Simulation summary

HfSi2/SiGe(110) Schottky contact by r2SCAN with HSE06 band edges -> electron injection barrier 0.59 eV, hole injection barrier 0.45 eV
In(101)/ZnO(10−10) interface by r2SCAN+rVV10 with HSE06 band edges -> electron injection barrier -0.12 eV [expt.: In on ZnO: Schottky barrier for electrons 0.3 eV (300 K)]
TiB2/CdZnTe2(001) Schottky contact by r2SCAN with HSE06 band edges (remark: this method failed a lab check: a barrier's change between two contacts on one III–V crystal; this method failed a lab check: a barrier's change between two nitrides or other such compounds on Si or Ge) -> electron injection barrier 0.89 eV, hole injection barrier 0.58 eV
I-43m Pd16S7(110) on F-43m GaSb(110) by r2SCAN+rVV10 with HSE06 band edges (remark: this method failed a lab check: a barrier's change between two metals on one substrate) -> electron injection barrier 0.47 eV, hole injection barrier 0.15 eV